Simulation summary

RPBE at r²SCAN's lattice predicts that a pair made of the oxygen vacancy and aluminum incorporated on the lanthanum sublattice in hexagonal La2O3 (charge +2, at a 6-fold site of O, 4-fold site of O and a 4-fold site of O, C1 symmetry, local vibrational mode: the 2nd highest of 4, mainly a stretch of O-Al) (remark: its lab check passed, but had no case like this) has a vibrational frequency in the harmonic approximation of 634 cm^-1.
DFT-PBEsol gives boundary diffusion of S in hcp Ru along the (10-13)[1-210] symmetric tilt boundary (remark: the same calculation in r2SCAN missed its lab check) an energy difference between substitutional S and the most stable state of S there of 0.00 eV, a relative energy of the substitutional S–vacancy pair on Ru sites, referenced to the most stable S state there of 1.10 eV and an energy of interstitial or interstitialcy S above the most favourable S configuration there of 0.07 eV.
rev-vdW-DF2 gives the band of the antisymmetric Si-C stretch of CH3 bonded to Si (mixed with the rock of CH3 bonded to Si; one mode per cell) at the reacting site after the step SiMe3(NMe2) → SiMe3* + NMe2* on clean Au(111) surface (1.2 nm² cell) (remark: the real surface's full reconstruction is left out; the product may have lower forms) an avg. bond length (stretching bonds) of 1.884 angstrom.
RPBE//rev-vdW-DF2 predicts that AlHCp adsorbed on Al-terminated Ni2Al3(10-11) (remark: the same calculation in rev-vdW-DF2 missed its lab check) has a formation energy, ΔE_form, using solid Al, CH4 gas and H2 gas as references of 6.12 eV.
DFT (r2SCAN) gives an O atom (bonded to 3 In and 1 Ga; 3.61 Å from the defect) at an O vacancy holding one H (charge -1; as H on metal; the missing O was bonded to 2 In and 1 Ga; nearest metals Ga at 1.7 Å, In at 1.8 Å, In at 2.2 Å, Ga at 3.1 Å and Ga at 3.4 Å) in a-InGaZnO (In:Ga:Zn = 3:2:1) (remark: such values missed their lab check; a learned potential made the glass; it may ionize in a larger cell; metals trap two of the electrons, and in HSE06 such forms are almost never as stable as charge +1) a ¹⁷O C_Q of -1.93 MHz and a quadrupole asymmetry parameter η of 0.68.
ωB97M-V/SMD//B3LYP-D4 gives NH3-assisted hydrolysis of the Si–N bond in the silicon nitride cluster model Si(NH2)(OH)2-NH2 in aqueous solution (3 further explicit waters, etchant at 1 mol/L, associative path) (remark: this method missed its lab check; in ωB97M-V/SMD it lies below a neighboring minimum, so is no barrier from that side) a G(TS2) − G(separated reactants) for H transfer at 25 °C of 15.8 kJ/mol.
harmonic transition-state theory on optB88-vdW//rev-vdW-DF2 predicts that the reaction Ru(dmbd)(CO)3* → Ru(dmbd)(CO)2* + CO* on Al-terminated RuAl(100) precovered with 14.9 Al per nm² (1.61 nm² cell, dmbd: 2,3-dimethylbutadiene) (remark: the same calculation in rev-vdW-DF2 missed its lab check on clean surfaces' barriers; the saddle has no imaginary mode on a rigid slab; the surface itself rearranges; the layer is metastable; the saddle is mainly another motion than the bond's breaking; may be too fast, as any rise to the separated fragments isn't counted) has a log₁₀ of the surface reaction probability per collision from the gas phase at 300 °C of 0.0.
r²SCAN on r²SCAN+rVV10 geometries gives a Ti atom (in C9H21O3Ti; bonded to 3 O, and to O of the surface) of the adsorbed product of the step O-H* + Ti(OiPr)4 → O-Ti(OiPr)3* + iPrOH on Ge(100)-(2×1) with every dimer capped by one OH and one H, the OH groups aligned on one side of the row (coverage 0.78 per nm²) (remark: the product may have lower forms) a ground-state Bader charge of Ti of 2.22 e.